Computed values

compound & symmetry & method & max. atomic moment [μB] & magnetic polarization J [T] & absolute spin polarisation at the Fermi level [%] & magnetic energy difference ΔE = E$_{other}$ − E$_{FM}$ (lowest-energy other order) [meV per magnetic atom] \\
\hline
Gd2Zn6Ge3 & P-62m & r²SCAN & 7.11 & 0.00 & 0.00 & -13 \\